At the DFT (r2SCAN) level, cubic YPt$_4$In in #216 shows a bulk modulus of 178 GPa.
At the r2SCAN+rVV10 level, orthorhombic SrLuAgTe$_3$ in #63 shows a bulk modulus of 43 GPa.